PET-OMat-S (machine-learned potential) gives ScC2 (C2/c) a V/N of 11.7 Å³ per atom. WC gives a two-dimensional (2D) nanosheet of TaMoS2Se2 (+2% uniaxial strain along a shortest lattice vector) a DOS near EF (about ±0.2 eV) of 0.510 states/eV per atom. DFT-PBEsol gives La3In4Ge2 (C2/m, no. 12) a bulk modulus B0 of 59 GPa. DFT-PBEsol predicts that Ba2CoZnO2S2 (P3m1) (+3.6% biaxial strain in the (0001) plane, other dimensions held) has a magnetic moment of 0.38 μB per atom. DFT-HSE06 gives Fe6Co (R-3m, no. 166) (at 1.5 GPa) a DOS near EF (about ±0.2 eV) of 0.434 states/eV per atom, a spin polarization near the Fermi level of -57.66 % and a highest spin moment of any atom of 3.005 μ_B. GAM gives Ga2BN3 (Imm2) (at 2.5 GPa) (remark: without LO-TO splitting) a highest-frequency Γ mode without LO–TO splitting of 872 cm^-1. DFT-HSE06 gives LaCu5 (F-43m) a bulk modulus B0 of 89 GPa. DFT-r2SCAN predicts that La2TiNiO6 (R-3) has a ρ_calc of 6.626 g/cm^3, an avg. NN distance rNN of 2.052 Å, a lattice parameter a of 5.587 Å, a c of 13.36 Å and an average of the 6 shortest interatomic distances from the Ti site of 1.954 Å. DFT-HSE06 gives TaMnIrRh (I-4m2, no. 119) (remark: doubtful: it relaxed to a cell whose proportions differ from the given one's by over 8%) a DOS near EF (about ±0.4 eV) of 0.302 states/eV per atom and a highest spin moment of any atom of 4.357 μ_B. PBEsol+SOC predicts that ThCr2Si2-type NpFe2Ge2 (remark: doubtful) has a magnetic moment of 0.01 μB per atom. DFT-r2SCAN predicts that Ba4Zn2PNAs2 (Pm, no. 6) (-1.5% biaxial strain in the (001) plane, other dimensions held) has an avg. NN distance rNN of 2.484 Å, a smallest first-neighbour distance of nitrogen of 1.913 Å and a maximum first-shell bond length around nitrogen of 1.913 Å. HSE06+BSE gives C7H7BrO4 (P-1) a binding energy of the lowest zero-momentum exciton of 1.446 eV and a lowest bright exciton energy of 2.402 eV.